First-principles data

antipolar orthorhombic (Pbca) ZrO2 with Ce on 6.25% of the cation sites, clamped to the polar phase's (001) plane at 0% biaxial strain, in its own lowest orientation, one quasi-random Zr30Ce2O64 cell / DFT (LDA) (remark: not checked against measurements) / pseudocubic lattice parameter, shortest axis 5.020 Å / intermediate edge length of the pseudocubic cell 5.043 Å / maximum pseudocubic lattice parameter 5.229 Å
m-Hf0.5Zr0.5O2 (P21/c), film constrained in plane to the (101) net of the polar phase, biaxially strained by -3%, own lowest-energy orientation, alloy modeled by one Hf16Zr16O64 SQS / DFT-PBEsol (remark: not checked against measurements; the monoclinic phase is strongly distorted) / pseudocubic lattice parameter, shortest axis 4.883 Å / intermediate edge length of the pseudocubic cell 5.210 Å / maximum pseudocubic lattice parameter 5.466 Å
Sr-doped polar orthorhombic ZrO2 (Pca2₁) with Sr on 3.12% of cation sites and charge-compensating vacancies on 1.56% of O sites, film constrained in plane to the (001) net of the polar phase, biaxially strained by -2%, own lowest-energy orientation, alloy modeled by one Zr31SrO63 SQS / DFT-PBEsol (remark: not checked against measurements) / pseudocubic lattice parameter, shortest axis 4.954 Å / intermediate edge length of the pseudocubic cell 5.161 Å / maximum pseudocubic lattice parameter 5.289 Å
P42/nmc tetragonal ZrO2, Y on 6.25% of cation sites, compensating O vacancies on 1.56% of O sites, film constrained in plane to the (001) net of the polar phase, biaxially strained by +1%, own lowest-energy orientation, alloy modeled by one Zr30Y2O63 SQS / DFT-PBEsol (remark: not checked against measurements) / pseudocubic lattice parameter, shortest axis 5.058 Å / intermediate edge length of the pseudocubic cell 5.116 Å / maximum pseudocubic lattice parameter 5.318 Å
tetragonal (P42/nmc) Hf0.5Zr0.5O2 with Si on 6.25% of the cation sites and uncompensated vacancies on 3.12% of the O sites, stress-free, one quasi-random Hf15Zr15Si2O62 cell / DFT-r2SCAN (remark: not checked against measurements; the tetragonal cell is distorted, and is tetragonal only on average) / pseudocubic lattice parameter, shortest axis 5.065 Å / intermediate edge length of the pseudocubic cell 5.071 Å / maximum pseudocubic lattice parameter 5.208 Å
Ca-doped polar orthorhombic Hf0.5Zr0.5O2 (Pca2₁) with Ca on 3.12% of cation sites and charge-compensating vacancies on 1.56% of O sites, film constrained in plane to the (001) net of the polar phase, biaxially strained by +2%, own lowest-energy orientation, alloy modeled by one Zr16Hf15CaO63 SQS / DFT-PBEsol (remark: not checked against measurements) / pseudocubic lattice parameter, shortest axis 4.980 Å / intermediate edge length of the pseudocubic cell 5.140 Å / maximum pseudocubic lattice parameter 5.350 Å
antipolar orthorhombic (Pbca) ZrO2 doped with 6.25 cat.% Al, charge-compensated by oxygen vacancies on 1.56% of the O sites, relaxed lattice parameters and positions (zero stress), one Zr30Al2O63 SQS, no configurational averaging / r2SCAN+rVV10 (remark: not checked against measurements) / pseudocubic lattice parameter, shortest axis 5.020 Å / intermediate edge length of the pseudocubic cell 5.077 Å / maximum pseudocubic lattice parameter 5.228 Å
ZrO2 with the monoclinic P21/c structure and dual cation substitution by Lu (6.25%) and Ta (6.25%), relaxed lattice parameters and positions (zero stress), one Zr28Lu2Ta2O64 SQS, no configurational averaging / DFT-r2SCAN (remark: not checked against measurements) / pseudocubic lattice parameter, shortest axis 5.152 Å / intermediate edge length of the pseudocubic cell 5.223 Å / maximum pseudocubic lattice parameter 5.328 Å
antipolar orthorhombic (Pbca) HfO2 doped with 6.25 cat.% Al, charge-compensated by oxygen vacancies on 1.56% of the O sites, film constrained in plane to the (111) net of the polar phase, biaxially strained by +1%, own lowest-energy orientation, alloy modeled by one Hf30Al2O63 SQS / r2SCAN+rVV10 (remark: not checked against measurements) / pseudocubic lattice parameter, shortest axis 5.007 Å / intermediate edge length of the pseudocubic cell 5.036 Å / maximum pseudocubic lattice parameter 5.221 Å
P42/nmc tetragonal Hf0.5Zr0.5O2, Er on 12.5% of cation sites, compensating O vacancies on 3.12% of O sites, relaxed lattice parameters and positions (zero stress), one Hf14Zr14Er4O62 SQS, no configurational averaging / DFT-HSE06 (remark: not checked against measurements; the tetragonal cell is distorted, and is tetragonal only on average) / pseudocubic lattice parameter, shortest axis 5.114 Å / intermediate edge length of the pseudocubic cell 5.128 Å / maximum pseudocubic lattice parameter 5.139 Å
P42/nmc tetragonal ZrO2, Sc on 6.25% of cation sites, compensating O vacancies on 1.56% of O sites, film constrained in plane to the (111) net of the polar phase, biaxially strained by +3%, own lowest-energy orientation, alloy modeled by one Zr30Sc2O63 SQS / DFT-PBEsol (remark: not checked against measurements; the tetragonal cell is distorted, and is tetragonal only on average) / pseudocubic lattice parameter, shortest axis 5.119 Å / intermediate edge length of the pseudocubic cell 5.131 Å / maximum pseudocubic lattice parameter 5.232 Å
ZrO2 in the tetragonal P42/nmc phase with 18.8% germanium substitution on the cation sublattice, relaxed lattice parameters and positions (zero stress), one Zr26Ge6O64 SQS, no configurational averaging / DFT-r2SCAN (remark: not checked against measurements; the tetragonal cell is distorted, and is tetragonal only on average; the atoms moved further after the cell was relaxed, which leaves some stress) / pseudocubic lattice parameter, shortest axis 5.032 Å / intermediate edge length of the pseudocubic cell 5.033 Å / maximum pseudocubic lattice parameter 5.262 Å
antipolar orthorhombic (Pbca) Hf0.5Zr0.5O2 doped with 6.25 cat.% Al, charge-compensated by oxygen vacancies on 1.56% of the O sites, film constrained in plane to the (001) net of the polar phase, biaxially strained by 0%, own lowest-energy orientation, alloy modeled by one Hf15Zr15Al2O63 SQS / DFT-r2SCAN (remark: not checked against measurements) / pseudocubic lattice parameter, shortest axis 5.010 Å / intermediate edge length of the pseudocubic cell 5.030 Å / maximum pseudocubic lattice parameter 5.261 Å
Ca-doped monoclinic ZrO2 (P21/c) with Ca on 9.38% of cation sites and charge-compensating vacancies on 4.69% of O sites, relaxed lattice parameters and positions (zero stress), one Zr29Ca3O61 SQS, no configurational averaging / r2SCAN+rVV10 (remark: not checked against measurements) / pseudocubic lattice parameter, shortest axis 5.177 Å / intermediate edge length of the pseudocubic cell 5.202 Å / maximum pseudocubic lattice parameter 5.331 Å
tetragonal (P42/nmc) HfO2 with Y on 6.25% of the cation sites and compensating vacancies on 1.56% of the O sites, clamped to the polar phase's (001) plane at +3% biaxial strain, in its own lowest orientation, one quasi-random Hf30Y2O63 cell / DFT-r2SCAN (remark: not checked against measurements; the tetragonal cell is distorted, and is tetragonal only on average) / pseudocubic lattice parameter, shortest axis 5.075 Å / intermediate edge length of the pseudocubic cell 5.197 Å / maximum pseudocubic lattice parameter 5.419 Å
HfO2 in the tetragonal P42/nmc phase with 12.5% cerium substitution on the cation sublattice, film constrained in plane to the (111) net of the polar phase, biaxially strained by 0%, own lowest-energy orientation, alloy modeled by one Hf28Ce4O64 SQS / DFT (LDA) (remark: not checked against measurements; the tetragonal cell is distorted, and is tetragonal only on average) / pseudocubic lattice parameter, shortest axis 5.069 Å / intermediate edge length of the pseudocubic cell 5.085 Å / maximum pseudocubic lattice parameter 5.135 Å